Within HISS, the neutral point defect V_Pt (next to 4 Pt and 8 Ti) in orthorhombic Ti5Pt3 intermetallic [Cmmm] (32-atom host supercell) is found to have an electronic density of states near the Fermi level (within about 0.4 eV) of 0.730 states/eV per atom.

Within LDA, gamma′-Co3Ta is found to have an electronic density of states near the Fermi level (within about 0.4 eV) of 1.128 states/eV per atom.

The point defect Fe_Rh (next to 6 Rh and 6 Ru) in hexagonal Ru4Rh3Ni intermetallic [P-6m2] (with 8.33% iron) was studied in PBEsol, where its electronic density of states near the Fermi level (within about 0.4 eV) equals 1.192 states/eV per atom, its spin polarisation in the vicinity of the Fermi level equals 2.66 % and its largest on-site spin moment equals 2.267 μB.

Within LDA, the point defect Ga_Si in hexagonal yttrium iron aluminum silicide (Y3FeAl3Si2) [P-62m] (1 of 6 replaced) is found to have an electronic density of states near the Fermi level (within about 0.4 eV) of 0.571 states/eV per atom.